Simulation summary

r2SCAN (on a learned potential's structures, which DFT didn't relax again where its forces were small, with any size correction from that potential's own relaxations) gives O4PaY in I41/amd (ion: Cu, by: interstitial, directions: 1) a migration barrier for interstitial Cu along the easiest path of 2.14 eV.
r2SCAN (on a learned potential's structures, which DFT didn't relax again where its forces were small, with any size correction from that potential's own relaxations) gives Ba8O24Ta4Zr3 in P-3m1 a migration barrier for interstitial Cu along the easiest path of 1.43 eV.
r2SCAN (on a learned potential's structures, which DFT didn't relax again where its forces were small, with any size correction from that potential's own relaxations) predicts that AlGa3O6 in Pna21 (remark: here with no correction for the supercell's size) has a migration barrier for interstitial Cu along the easiest path of 0.59 eV.
r2SCAN+U (on a learned potential's structures, which DFT didn't relax again where its forces were small, with any size correction from that potential's own relaxations) gives La12Mo11O36 in P-1 a migration barrier for interstitial Cu along the easiest path of 3.37 eV.
r2SCAN+U (on a learned potential's structures, which DFT didn't relax again where its forces were small, with any size correction from that potential's own relaxations) predicts that Tl2V3O8 in P4bm (ion: Cu, by: interstitial, directions: 1) has a migration barrier for interstitial Cu along the easiest path of 0.8 eV.
r2SCAN (on a learned potential's structures, which DFT didn't relax again where its forces were small, with any size correction from that potential's own relaxations) predicts that Ca3MgO4 in I-43m (ion: Cu, by: interstitial, directions: 1) (remark: here with no correction for the supercell's size) has a migration barrier for interstitial Cu along the easiest path of 1.69 eV.
r2SCAN (on a learned potential's structures, which DFT didn't relax again where its forces were small, with any size correction from that potential's own relaxations) gives NdO4Pa in R-3m a migration barrier for interstitial Cu along the easiest path of 1.91 eV.
r2SCAN (on a learned potential's structures, which DFT didn't relax again where its forces were small, with any size correction from that potential's own relaxations) gives Ge3Ni4O12Ti in R-3 (ion: Cu, by: interstitial, directions: 1) a migration barrier for interstitial Cu along the easiest path of 1.22 eV.
r2SCAN (on a learned potential's structures, which DFT didn't relax again where its forces were small, with any size correction from that potential's own relaxations) predicts that Ba8Zr5W2O24 in Cmmm (ion: Cu, by: interstitial, directions: 1) has a migration barrier for interstitial Cu along the easiest path of 4.54 eV.